Calculated properties

Y2Ge3 (space group Immm) by G0W0@r²SCAN -> lifetime of electrons at 2 eV by G0W0 10.9 fs, inelastic mean free path of electrons at 2 eV by G0W0 6.1 nm, inelastic mean free path of electrons at 5 eV by G0W0 1.0 nm, lifetime of holes at 2 eV by G0W0 6.8 fs, inelastic mean free path of holes at 2 eV by G0W0 2.8 nm
HfZrN2 (space group P4/mmm) by G0W0@r²SCAN -> lifetime of electrons at 2 eV by G0W0 7.5 fs, inelastic mean free path of electrons at 2 eV by G0W0 6.7 nm, inelastic mean free path of electrons at 5 eV by G0W0 1.3 nm, lifetime of holes at 2 eV by G0W0 6.9 fs, inelastic mean free path of holes at 2 eV by G0W0 6.7 nm
Ta3Sn (space group Pm-3n) by G0W0@r²SCAN -> lifetime of electrons at 2 eV by G0W0 8.5 fs, inelastic mean free path of electrons at 2 eV by G0W0 5.3 nm, inelastic mean free path of electrons at 5 eV by G0W0 0.55 nm, lifetime of holes at 2 eV by G0W0 4.2 fs, inelastic mean free path of holes at 2 eV by G0W0 1.3 nm
TaAu3 (space group Pm-3m), start: r²SCAN by G0W0@r²SCAN -> lifetime of electrons at 2 eV by G0W0 2.1 fs, inelastic mean free path of electrons at 2 eV by G0W0 0.9 nm, lifetime of holes at 2 eV by G0W0 5.8 fs, inelastic mean free path of holes at 2 eV by G0W0 2.6 nm, inelastic mean free path of electrons at 5 eV by G0W0 0.9 nm
SrRu2 (space group Fd-3m), start: r²SCAN by G0W0@r²SCAN -> lifetime of electrons at 2 eV by G0W0 3.8 fs, inelastic mean free path of electrons at 2 eV by G0W0 1.4 nm, lifetime of holes at 2 eV by G0W0 2.5 fs, inelastic mean free path of holes at 2 eV by G0W0 0.7 nm, inelastic mean free path of electrons at 5 eV by G0W0 0.6 nm
SrMgGa4 (space group P6/mmm) by G0W0@r²SCAN -> lifetime of electrons at 2 eV by G0W0 8.8 fs, inelastic mean free path of electrons at 2 eV by G0W0 8.1 nm, inelastic mean free path of electrons at 5 eV by G0W0 1.7 nm, lifetime of holes at 2 eV by G0W0 7.0 fs, inelastic mean free path of holes at 2 eV by G0W0 4.6 nm
SrAl3 (space group P63/mmc) by G0W0@r²SCAN -> lifetime of electrons at 2 eV by G0W0 9.6 fs, inelastic mean free path of electrons at 2 eV by G0W0 3.4 nm, inelastic mean free path of electrons at 5 eV by G0W0 0.8 nm, lifetime of holes at 2 eV by G0W0 7.4 fs, inelastic mean free path of holes at 2 eV by G0W0 2.7 nm
Sc2AgAl (space group Fm-3m) by G0W0@r²SCAN -> lifetime of electrons at 2 eV by G0W0 3.01 fs, inelastic mean free path of electrons at 2 eV by G0W0 0.9 nm, inelastic mean free path of electrons at 5 eV by G0W0 0.3 nm, lifetime of holes at 2 eV by G0W0 2.8 fs, inelastic mean free path of holes at 2 eV by G0W0 1.9 nm
In3Se2S2 (space group C2/m) by G0W0@r²SCAN -> lifetime of electrons at 2 eV by G0W0 4.7 fs, inelastic mean free path of electrons at 2 eV by G0W0 2.2 nm, inelastic mean free path of electrons at 5 eV by G0W0 1.26 nm, lifetime of holes at 2 eV by G0W0 14.3 fs, inelastic mean free path of holes at 2 eV by G0W0 4.7 nm
famatinite Cu3SbS4, start: r²SCAN by G0W0@r²SCAN -> lifetime of electrons at 2 eV by G0W0 8.9 fs, inelastic mean free path of electrons at 2 eV by G0W0 2.88 nm, lifetime of holes at 2 eV by G0W0 2.9 fs, inelastic mean free path of holes at 2 eV by G0W0 0.3 nm, inelastic mean free path of electrons at 5 eV by G0W0 1.3 nm
Pd2AsSe (space group P21/c) by G0W0@r²SCAN -> lifetime of electrons at 2 eV by G0W0 4.7 fs, inelastic mean free path of electrons at 2 eV by G0W0 1.5 nm, inelastic mean free path of electrons at 5 eV by G0W0 1.6 nm, lifetime of holes at 2 eV by G0W0 6.5 fs, inelastic mean free path of holes at 2 eV by G0W0 1.3 nm
Sr4MgIn3 (space group R-3m) by G0W0@r²SCAN -> lifetime of electrons at 2 eV by G0W0 6.1 fs, inelastic mean free path of electrons at 2 eV by G0W0 2.3 nm, inelastic mean free path of electrons at 5 eV by G0W0 0.8 nm, lifetime of holes at 2 eV by G0W0 2.5 fs, inelastic mean free path of holes at 2 eV by G0W0 1.5 nm